C15 Fe2Gd (space group Fd-3m) | r²SCAN | unscreened plasma frequency 3.26 eV | RMS Fermi velocity 2.85 ×10⁵ m/s | figure of merit ρ0λ 15.6 ×10⁻¹⁶ Ω m² | spin polarisation of the current -32 %
monoclinic CoY2Ge3 (space group Cm) | r²SCAN | DOS at the Fermi level 0.49 per eV per atom
trigonal Fr3H2Br (space group P-3m1) | HSE | calculated minimum direct band gap 3.38 eV | calculated Eg (with SOC) 3.23 eV | calculated minimum direct band gap with spin-orbit coupling 3.35 eV
orthorhombic CuSr3 (space group Cmcm) | r²SCAN+rVV10 | average Sr Bader charge 0.76 e | average Cu Bader charge -2.29 e
hexagonal TiSc2B6 (space group P6/mmm) | r²SCAN | B0 214 GPa
monoclinic C4H6NO5Rh (space group P21/c) | r²SCAN+rVV10 | conduction-band density-of-states effective mass 24 m_0 | effective density of states in the conduction band at 300 K 2.9e+21 cm^-3 | energy separation between the two lowest conduction bands 0.00 eV | valence-band hole effective mass 4.4 m_0 | mdh* 12 m_0 | effective density of states at the valence band edge at 300 K 1e+21 cm^-3
cubic CuPdIrTi (space group F-43m) | r²SCAN | imaginary part of the interband dielectric function at 0.5 eV 86 | imaginary part of the interband dielectric function at 0.75 eV 67 | imaginary part of the interband dielectric function at 1 eV 56 | imaginary part of the interband dielectric function at 1.25 eV 45 | imaginary part of the interband dielectric function at 1.5 eV 30 | imaginary part of the interband dielectric function at 2 eV 20
rhombohedral Bi2TlLiO6 (space group R3) | r²SCAN | in-plane (ab) electron effective mass 0.69 m_0 | effective electron mass in the c direction 0.86 m_0
orthorhombic Au3AgCs4 (space group Pmm2) | r²SCAN | DOS at the Fermi level (SOC included) 0.05 per eV per atom
monoclinic GaNaSeS (space group Cc) | r²SCAN+rVV10 | hole effective mass at 5° from the normal to the ab plane 0.43 m_0 | hole mass along the b-axis 0.98 m_0 | hole effective mass at 5° from the a axis 1.4 m_0
monoclinic Y6NS5 (space group C2/m) | r²SCAN | 46 component of the elastic stiffness tensor in Voigt notation 27.8 GPa
rhombohedral C8H24F6N2Tc (space group R-3) | r²SCAN+rVV10 shifted to the HSE06 gap | refractive index extrapolated to infinite wavelength 1.50 | clamped-ion dielectric permittivity ε(∞) 2.26 | real refractive index (589 nm) 1.51 | optical birefringence (λ → ∞) 0.002 | Δn(589 nm) 0.002 | reciprocal dispersive power 74
rhombohedral VTiS3 (space group R-3) | r²SCAN | splitting between the top valence band and the next same-spin band 0.18 eV
rhombohedral MgK3Rb3Br8 (space group R-3m) | r²SCAN+rVV10 | calculated minimum direct band gap 4.68 eV
hexagonal VNbB4 (space group P6/mmm) | r²SCAN | shear modulus of elasticity 234 GPa | elastic modulus 555 GPa | Poisson's ratio ν 0.19 | mass per unit volume 6.09 g/cm^3 | K 292 GPa | elastic anisotropy index Aᵁ 0.16
rhombohedral Zn2Sr3 (space group R-3c) | r²SCAN | magnetic moment per atom 0.1 μB/atom
orthorhombic GaCa3Sb3 (space group Cmce) | HSE | calculated energy gap 0.4 eV
orthorhombic C3H10CdCl2O2S (space group Pna21) | r²SCAN with spin–orbit coupling | spin-orbit-induced spin splitting in the valence band 1 meV | conduction-band spin splitting 0.00 meV
hexagonal ZrNi2Si (space group P63/mmc) | r²SCAN | unscreened free-electron (Drude) plasma energy 3.50 eV | lowest unscreened intraband plasma energy over electric-field directions 2.02 eV | lowest-energy plasmon 16.53 eV | absorptance averaged over the solar spectrum in the opaque limit 50 % | light transmittance τv of a 10 nm layer 26 % | width of the hyperbolic frequency range 0.13 eV
monoclinic Fe2Mg3Y4 (space group P2/m) | r²SCAN | mean atomic volume 25 Å³ per atom
tetragonal NbO5P (space group P4/n) | r²SCAN | shear modulus of elasticity 59.4 GPa | elastic modulus 134 GPa | Poisson's ratio ν 0.13 | mass per unit volume 4.00 g/cm^3 | K 59.6 GPa | elastic anisotropy index Aᵁ 0.94
monoclinic MoGa2InO6 (space group C2/c) | r²SCAN+U shifted to the HSE06 gap | calculated excess of the optical onset over the energy gap 1.32 eV | direct absorption onset at α = 10 μm⁻¹ 4.39 eV | α_direct at λ = 589 nm 0.13 per μm | ideal solar cell efficiency for a 0.5 μm thick absorber with direct absorption only 6.6 %
monoclinic C9H3N3 (space group C2/c) | r²SCAN+rVV10 | E_form 0.6 eV/atom
La3Zn2Ge2 (space group Immm) | r²SCAN | ρλ along the worst axis 203 ×10⁻¹⁶ Ω m²